{"formula": "Rh7Ag", "sg": "Fm-3m", "case": "+2.4% biaxial strain in the (001) plane", "xc": "HSE06", "V/N [Å³/atom]": 14.2}